Computed values

Formula	Symmetry	Theory	Formation energy from the elements [eV/atom]
GeLa4S2Si	No. 119	HSE	-1.7